| crystal | space group | case | theory | result | observed |
|---|---|---|---|---|---|
| Cd3Ga2SnO8 | Cm | -1.2% biaxial strain parallel to (001) | SevenNet-0 (machine-learned potential) | strain energy per atom 1.942 meV per atom; mean in-plane stress σ_∥ (positive = tensile) -1.931 GPa | - |
| ordered Ta0.5Nb0.5P | Pmm2 | - | PBEsol | a-axis length 3.316 Å; lattice constant b 3.316 Å; c 11.29 Å; ρ_calc 8.982 g/cc; average nearest-neighbor distance ⟨d_NN⟩ 2.515 Å; minimum distance from P to its nearest neighbors 2.513 Å | - |
| RuFeCTe | Pmn21 | - | PBEsol | a-axis length 3.205 Å; lattice constant b 6.371 Å; c 5.748 Å; ρ_calc 8.392 g/cc; average nearest-neighbor distance ⟨d_NN⟩ 2.035 Å | - |
| ZrSiC2 | P63mc | -2.25% uniaxial strain along [0001] | MACE-MPA-0 (machine-learned potential) | average volume per atom 13.2 Å^3/atom | - |
| ordered Ta0.5Nb0.5N | Pmm2 | - | LDA | average DOS within approximately ±0.2 eV of the Fermi level 0.087 states/eV per atom | - |
| CeMg | Pm-3m | [001] axis strained uniaxially by +1.6% | PW91 | computed energy band gap 0.00 eV | unstrained CeMg (CsCl type, Pm-3m): band gap = 0 eV (a metal, no gap) |
| Al2InGaS6 | R3 | at 6 GPa | HSE06@PBE | computed E_g^dir 2.830 eV | - |
| TaNbO5 | Pm | +1.5% biaxial strain parallel to (001) | HSE06@PBE | computed E_g^dir 3.975 eV | - |
| Ta3SbN4O4 | Cm | - | r2SCAN | ΔH_f -1.73 eV/atom | - |
| InGaAlP3 | P3m1 | - | r2SCAN | average electron effective mass 0.15 m₀ | - |
| β-quartz-type beryllium difluoride | - | - | PBE | orientationally averaged electronic relative permittivity ε_r,∞ 1.750; zero-frequency electronic refractive index (directional average) 1.323; birefringence n_∥ − n_⊥ relative to the optic axis 0.002 | BeF2 (phase not stated): refractive index = 1.328 (at 589 nm) |
| SrMgH4 | Cmc21 | at 2 GPa | LDA (VWN) | computed energy band gap 2.28 eV | - |